A neutral missing As atom (site 1 of 3) in orthorhombic In4Al2P3As3 (Pmm2, #25) (24-atom cell, chemical potentials of the pure elements) was studied in DFT (LDA) (remark: doubtful: it includes the strain energy of another functional's geometry), where its formation energy equals 3.24 eV.
Within DFT-HSE06, a neutral U vacancy (site 1 of 2) in Ca3UO6 (R-3) (40-atom cell) (remark: doubtful) is found to have a calculated largest spacing between adjacent energy levels near the Fermi level of 2.724 eV.
A (10-11)-oriented surface of rhombohedral Rh2NiAl4 (R-3m, #166) (14.1 Å thick) was studied in DFT-HSE06, where its D(E) averaged from about 0.2 eV below to about 0.2 eV above E_F equals 0.262 states/eV per atom.
A (001)-oriented surface of cotunnite-type manganese(II) fluoride (13.7 Å thick) was studied in DFT-HSE06 (remark: not the ground state; doubtful: the cells may differ in a second way, such as a distortion that only some of them made, so their differences needn't come from the stated change), where its surface energy γ equals 0.13 J/m².
Within DFT-r2SCAN, tetragonal V14MoIr (P4/mmm, #123) is found to have a D(E) averaged from about 0.4 eV below to about 0.4 eV above E_F of 1.285 states/eV per atom.
tetragonal LaRhPF (P4/nmm, #129) was studied in DFT-PBEsol, where its second-order elastic constant C33 equals 191.2 GPa, its second-order elastic constant C44 equals 77.35 GPa, its polycrystalline Poisson's ratio ν (Hill average) equals 0.267, its polycrystalline longitudinal elastic wave velocity v_l equals 5.647 km/s, its transverse sound velocity v_t of the polycrystalline aggregate equals 3.183 km/s and its Debye temperature (elastic) equals 414.7 K.
orthorhombic Hf4AuGeC2 (Amm2, #38) was studied in DFT-r2SCAN, where its lattice parameter a equals 13.72 Å, its b-axis length equals 3.294 Å, its unit-cell parameter c equals 5.703 Å, its ρ equals 12.98 g/cm^3, its nearest-neighbor distance averaged over all atoms equals 2.429 Å and its Ge–neighbour distance averaged over the 6 closest atoms equals 2.845 Å.
Within DFT-r2SCAN, triclinic SrBi2HfS4O2 (P1, #1) is found to have a calculated energy band gap of 2.07 eV.
When undoped PbO (tetragonal, P4/nmm) is measured, the band gap is 1.9 eV (indirect). Cr substituting for Pb in alpha-PbO (P4/nmm) (1 in 16) was studied in DD-r²SCANH, where its calculated largest spacing between adjacent energy levels near the Fermi level equals 2.237 eV, its calculated energy of the lowest unoccupied state relative to the highest occupied state equals 2.237 eV and its cell spin magnetic moment equals 4 μ_B.
An As atom occupying a P lattice site (4-fold site) in orthorhombic LaRh2P2 (Fmmm, #69) (1 in every 12 substituted) was studied in DFT-r2SCAN, where its D(E) averaged from about 0.4 eV below to about 0.4 eV above E_F equals 0.396 states/eV per atom.
Within optPBE-vdW, the (001) surface of Ag2In (Pnma) (13.2 Å film) is found to have a work function φ of 4.32 eV.
A (101)-oriented surface of tetragonal Ti2TaMn3 (P4/mmm, #123) (11.3 Å thick) was studied in DFT-r2SCAN (remark: doubtful), where its surface energy γ equals 3.14 J/m².
Mg substituting for Ag in La4AgZn3 (P4/mmm) (1 in 4) was studied in DFT-r2SCAN, where its energy of substitution equals 0.36 eV.
The (100) surface of Ti4Nb2CN5 (C2/m) (4.5 Å film) was studied in HSEsol (remark: doubtful: it includes the strain energy of another functional's geometry), where its surface energy γ equals 2.97 J/m².
A Mo atom occupying an Ir lattice site in hexagonal IrAl3 (P63/mmc, #194) (25% Mo doping) was studied in DFT-HSE06, where its D(E) averaged from about 0.4 eV below to about 0.4 eV above E_F equals 0.199 states/eV per atom.
Within HSE06+D3, trigonal InSiS3 (P-31m, #162) is found to have a lattice parameter a of 6.188 Å, a unit-cell parameter c of 6.702 Å, a ρ of 3.572 g/cm^3, a nearest-neighbor distance averaged over all atoms of 2.235 Å and an In–neighbour distance averaged over the 6 closest atoms of 2.659 Å.